Computed values

- LaPd2B2C (I4/mmm): r2SCAN, harmonic lowest optical phonon at Γ (negative if imaginary) by r2SCAN 107 cm⁻¹, highest phonon at Γ without the LO shift by r2SCAN 1325 cm⁻¹, lowest phonon among the waves that double the cell (negative if imaginary) by r2SCAN 75 cm⁻¹, most imaginary phonon (negative, or 0 if there is none) by r2SCAN 0 cm⁻¹, top of the phonon spectrum by r2SCAN 1325 cm⁻¹, mean phonon frequency by r2SCAN 330 cm⁻¹
- Mg2Nb2VO8 (C2/c): r²SCAN density 4.76 g/cm³, energy above competing phases 24 meV/atom, cohesive energy 6.24 eV/atom
- Ti4WC5 (R-3m), neutral carbon-site vacancy (VC), C-rich limit: r²SCAN defect formation energy -0.37 eV
- Ir3Si5 (P2_1/c): r²SCAN volume 14.8 Å³/atom